First-principles data

monoclinic Y<sub>6</sub>PdSe<sub>2</sub>S<sub>3</sub> (C2/m); r²SCAN; permittivity at 633 nm (ε1) -5.0; permittivity at 633 nm (ε2) 7.0
tetragonal TaPd<sub>3</sub>Zn<sub>2</sub> intermetallic (P4/mmm); r²SCAN; permittivity at 633 nm (ε1) -7.7; permittivity at 633 nm (ε2) 18
monoclinic barium platinum antimonide (Ba<sub>2</sub>PtSb<sub>2</sub>) (C2/m); r2SCAN+rVV10; permittivity at 633 nm (ε1) 4.5; permittivity at 633 nm (ε2) 12
rhombohedral Ca<sub>2</sub>LaIr<sub>9</sub> intermetallic (R-3m); r²SCAN; permittivity at 633 nm (ε1) -11; permittivity at 633 nm (ε2) 33
cubic plutonium tin hydride (Pu<sub>3</sub>SnH) (Pm-3m); r²SCAN; permittivity at 633 nm (ε1) 4.1; permittivity at 633 nm (ε2) 24
tetragonal MgPtGa<sub>5</sub> intermetallic (P4/mmm); r²SCAN; permittivity at 633 nm (ε1) -21; permittivity at 633 nm (ε2) 26
monoclinic LaPdAuSn<sub>2</sub> intermetallic (P2<sub>1</sub>/m); r²SCAN; permittivity at 633 nm (ε1) -2.9; permittivity at 633 nm (ε2) 18
Sc5TiIr6 (Immm); r²SCAN; permittivity at 633 nm (ε1) -4.3; permittivity at 633 nm (ε2) 15
cubic Nb<sub>6</sub>WGa intermetallic (Pm-3); r²SCAN; permittivity at 633 nm (ε1) -6.9; permittivity at 633 nm (ε2) 28
Ti2V4Al3C3 (C2/c); r²SCAN; permittivity at 633 nm (ε1) 7.3; permittivity at 633 nm (ε2) 17
TaPt6In (P4/mmm); r²SCAN; permittivity at 633 nm (ε1) 14; permittivity at 633 nm (ε2) 36
ScHf3 (Imm2); r²SCAN; permittivity at 633 nm (ε1) 6.9; permittivity at 633 nm (ε2) 20
orthorhombic palladium zirconium germanide (Pd<sub>2</sub>ZrGe) (Cmcm); r²SCAN; permittivity at 633 nm (ε1) 4.3; permittivity at 633 nm (ε2) 23
tetragonal BaRhAsF (P4/nmm); r²SCAN; permittivity at 633 nm (ε1) 11; permittivity at 633 nm (ε2) 5.6
tetragonal Ti<sub>5</sub>Ru<sub>4</sub>Ag intermetallic (P4/mmm); r²SCAN; permittivity at 633 nm (ε1) 16; permittivity at 633 nm (ε2) 29
monoclinic copper zinc silicide (Cu<sub>4</sub>Zn<sub>5</sub>Si) (C2/m); r²SCAN; permittivity at 633 nm (ε1) -14; permittivity at 633 nm (ε2) 19